DFT results

Sn at the Ru(0001)/TiN(111) coincidence interface with N-terminated TiN, 1 solute per 1.01 nm², 16:13 surface unit cell match, twist angle 13.9°, TiN strain 0.3% and 0.3% by DFT (PBEsol) (remark: the same calculation in r2SCAN missed its lab check; an idealized interface, with no sites tried inside the TiN) -> solute-induced change in the work of separation per solute atom in the Rice-Wang model, solute on the TiN side after fracture (negative = embrittling) -2.34 eV
Cu in place of Sc at the Al₃Sc(111) / TaN(0001) (WC-type, Ta-terminated) coincidence interface, 1 solute per 0.87 nm², 1:4 surface unit cell match, twist angle 0°, TaN strain -1.6% and -1.6% by RPBE (remark: the same calculation in r2SCAN missed its lab check; an idealized interface, with no sites tried inside the TaN; the conductor would break within itself first) -> solute-induced change in the work of separation per solute atom in the Rice-Wang model, solute on the TaN side after fracture (negative = embrittling) 0.39 eV
P substituting for Ni at the coincidence interface of NiAl(110) with N-terminated wurtzite AlN(000-1), one solute atom per 0.93 nm², matched at 8:11 surface cells, rotated by 12.4°, AlN strained by 3.7% and -2.7% by RPBE (remark: the same calculation in r2SCAN missed its lab check; an idealized interface, with no sites tried inside the AlN; the conductor would break within itself first) -> solute-induced change in the work of separation per solute atom in the Rice-Wang model, solute on the NiAl side after fracture (negative = embrittling) -0.75 eV
Ar at the (10-11)[1-210] symmetric tilt grain boundary of hcp Ru, 0.66 nm² per solute atom by DFT (PBEsol) (remark: only its sign in r2SCAN was checked against measurements) -> Rice-Wang change in cleavage work per impurity atom (negative when embrittling), impurity at its minimum-energy site on either cleaved surface -7.88 eV
W substituting for Ru at the coincidence interface of RuAl(110) with Ta-terminated WC-type TaN(0001), one solute atom per 1.51 nm², matched at 6:10 surface cells, rotated by 24.7°, TaN strained by 1.6% and -0.5% by RPBE (remark: the same calculation in r2SCAN missed its lab check; an idealized interface, with no sites tried inside the TaN; the conductor would break within itself first) -> solute-induced change in the work of separation per solute atom in the Rice-Wang model, solute on the RuAl side after fracture (negative = embrittling) -0.85 eV
Si at the coincidence interface of Ir(111) with bcc Ta(110), one solute atom per 0.77 nm², matched at 6:5 surface cells, rotated by 19.5°, Ta strained by 0.8% and -1.3% by DFT (PBEsol) (remark: the same calculation in r2SCAN missed its lab check; an idealized interface, with no sites tried inside the Ta; the conductor would break within itself first) -> Rice-Wang change in work of separation per solute atom, solute on the Ir fracture surface (negative if embrittling) -0.58 eV
Ga segregant at the Σ11 (113)[1-10] STGB in fcc Al, 0.93 nm² per solute atom by DFT (r2SCAN) (remark: only its sign was checked against measurements) -> Rice-Wang change in cleavage work per impurity atom (negative when embrittling), impurity at its minimum-energy site on either cleaved surface -0.32 eV, Δ(2γ_int), solute at its most stable site on either fracture surface -0.06 J/m²
Ni-doped Σ7(111) twist grain boundary in fcc Cu, 1.16 nm² per solute atom by RPBE (remark: only its sign in r2SCAN was checked against measurements) -> Rice-Wang change in cleavage work per impurity atom (negative when embrittling), impurity at its minimum-energy site on either cleaved surface 0.01 eV
F at the coincidence interface of Rh(111) with O-terminated α-quartz SiO2(0001), one solute atom per 0.81 nm², matched at 13:4 surface cells, rotated by 13.9°, SiO2 strained by -1.5% and -1.5% by DFT (PBEsol) (remark: the same calculation in r2SCAN missed its lab check; an idealized interface, with no sites tried inside the SiO2; a lower, rearranged form isn't counted; the fracture surfaces are metastable; the bare oxygen-rich face may have a lower form) -> Rice-Wang change in work of separation per solute atom, solute on the Rh fracture surface (negative if embrittling) -1.46 eV
Sn at the Ru(0001)/bcc Ta(110) coincidence interface, 0.76 nm² of interface per solute atom, supercell with 6:5 surface cells, rotation angle 19.5°, in-plane strains in Ta of 0.2% and -1.8% by DFT (PBEsol) (remark: the same calculation in r2SCAN missed its lab check; an idealized interface, with no sites tried inside the Ta; the conductor would break within itself first) -> Rice-Wang change in work of separation per solute atom, solute on the Ru fracture surface (negative if embrittling) -2.09 eV
Mg at the Cu(111)/N-terminated wurtzite AlN(000-1) coincidence interface, 1 solute per 0.72 nm², 13:9 surface unit cell match, twist angle 13.9°, AlN strain -2.2% and -2.2% by RPBE (remark: the same calculation in r2SCAN missed its lab check; an idealized interface, with no sites tried inside the AlN; the cell's two interfaces act on each other across the thin layer; the fracture surfaces are metastable; the conductor would break within itself first; includes a transfer of charge that parted faces wouldn't have) -> solute-induced change in the work of separation per solute atom in the Rice-Wang model, solute on the AlN side after fracture (negative = embrittling) -1.90 eV
Ru segregated at the Σ7 (321)[-111] symmetric tilt grain boundary in fcc Rh, 0.81 nm² per solute atom by DFT (PBEsol) (remark: only its sign in r2SCAN was checked against measurements) -> Rice-Wang strengthening energy per solute atom (positive = strengthening, negative = embrittling), solute left at its as-cleaved site 0.56 eV